Simulation summary

Formula, Case, Functional, Remark, "Optimal packing density among 3.63, 4.15 and 4.84 (lowest energy per molecule) [molecules/nm²]"
bare Al(111) substrate, "ordered monolayer of the phosphonic acid C6H7O3P (R-PO(OH)2 → RPO3H* + ½ H2, R = phenyl)", r²SCAN+rVV10 on rev-vdW-DF2 geometries, this kind of calculation missed its lab check, 3.63